Ge3As2Se3 in P21, No. 4 / r²SCAN+rVV10 / density 5.05 g/cm³ / energy above competing phases 57 meV/atom / cohesive energy 3.46 eV/atom
Be2(BO3)(OH) in C2, No. 5 / r²SCAN+rVV10 / density 2.22 g/cm³ / cohesive energy 6.01 eV/atom [experiment: Be2(BO3)(OH) (hambergite, Pbca): density 2.35 g/cm³ (298 K)]
TiNbMn3Al in P63mc, No. 186 / r2SCAN / density 6.29 g/cm³ / energy above competing phases 19 meV/atom / cohesive energy 4.27 eV/atom / states at Fermi level 0.72 per eV per atom
Ca4RuO6 in R-3c, No. 167 / r2SCAN / density 4.25 g/cm³ / energy above competing phases 15 meV/atom / cohesive energy 5.56 eV/atom
AgCd2AlS4 in Cmmm, No. 65 / r²SCAN+rVV10 / density 5.41 g/cm³ / energy above competing phases 95 meV/atom / cohesive energy 3.48 eV/atom
Bi2Se5 in Pmmn, No. 59 / r²SCAN+D4 / density 5.93 g/cm³ / energy above competing phases 104 meV/atom
Y5V2O12 in P-1 / r²SCAN+U / density 5.07 g/cm³ / energy above competing phases 10 meV/atom
Zr2AlSb2 in P1, No. 1 / r²SCAN+rVV10 / density 6.94 g/cm³ / energy above competing phases 38 meV/atom / cohesive energy 4.95 eV/atom / states at Fermi level 0.40 per eV per atom
Sr4ScTaO8 in Cmmm, No. 65 / r2SCAN / density 5.70 g/cm³ / energy above competing phases 13 meV/atom / cohesive energy 6.33 eV/atom
MnCoSi4 in P4/mmm, No. 123 / r2SCAN / density 5.04 g/cm³ / energy above competing phases 69 meV/atom / cohesive energy 4.69 eV/atom / states at Fermi level 0.19 per eV per atom
AgCuSF6 in P21 / r²SCAN+rVV10 / density 4.39 g/cm³ / energy above competing phases 55 meV/atom / cohesive energy 3.34 eV/atom
ordered HgI0.5Cl0.5 in P-421m, No. 113 / r²SCAN+rVV10 / density 7.20 g/cm³ / energy above competing phases 198 meV/atom / cohesive energy 1.38 eV/atom